compound  space group  case  functional  remark  smallest-magnitude principal value of the ¹⁷⁷Hf hyperfine tensor [MHz]  hafnium-177 hyperfine interaction tensor eigenvalue with the middle absolute value [MHz]  largest-magnitude principal value of the ¹⁷⁷Hf hyperfine tensor [MHz]
monoclinic HfO2  P21/c  Na on Hf's site, charge -2, spin 1/2, about C1 symmetry, nucleus: Hf with 7 O at 2.04 to 2.26 Å, 4.01 Å from the atom with the most spin  DFT-HSE06  this charge is never the stable one; the isotropic part lacks core polarization  7.67  7.79  16.7